DFT results

| Crystal | Case | Functional | Remark | ⁶⁷Zn C_Q [MHz] | Asymmetry ηQ of the quadrupole coupling tensor |
|---|---|---|---|---|---|
| reduced-density amorphous InGaZnO4 (ρ = 5.24 g cm⁻³) | Zn atom (bonded to 4 O; 3.73 Å from the defect) at an O vacancy holding two H (charge 0; as two H on metals; the missing O was bonded to 2 In and 1 Ga; nearest metals Ga at 1.8 Å, In at 2.3 Å, In at 2.4 Å, Ga at 3.2 Å and Ga at 3.4 Å) | r2SCAN | such values missed their lab check; a learned potential made the glass | 25.2 | 0.43 |